Calculated properties

When Cu2Se [C2/m, No. 12] (lattice fixed to that of Cu2Te) is calculated with r2SCAN+D3(BJ), the electronic density of states near the Fermi level (within about 0.2 eV) is 0.122 states/eV per atom.

We ran DFT-r2SCAN on MgInAlSe4 [I-4] and found that its lowest ω_opt(Γ) (< 0 if imaginary) is 71.29 cm-1, its average κL at room temperature is 6.142 W m⁻¹ K⁻¹, its 300 K lattice thermal conductivity (LTC) transverse to the c axis is 5.295 W m⁻¹ K⁻¹, its phonon thermal conductivity along the c-axis at room temperature is 7.836 W m⁻¹ K⁻¹ and its κl,avg (300 K, no isotope scattering) is 6.269 W m⁻¹ K⁻¹.